Compound & Space group & Case & Functional & Remark & E_surf [J m⁻²] \\
\hline
Zn2HgMgS4 & R3m, No. 160 & (11-20) surface plane, 7.8 Å thick film & HSEsol & doubtful: it includes the strain energy of another functional's geometry & 0.41 \\
CuAuPt4 & P4/mmm, No. 123 & (110) surface plane, 3.9 Å thick film & vdW-DF3-opt2 & doubtful: it includes the strain energy of another functional's geometry & 2.10 \\
PtTa5 & Cmmm, No. 65 & (010) surface plane, 6.7 Å thick film & r²SCAN+D3(BJ)-ATM & - & 3.35 \\
NbRb2Cl6 & Fm-3m, No. 225 & (111) surface plane, 5.7 Å thick film & r2SCAN meta-GGA & - & 0.09 \\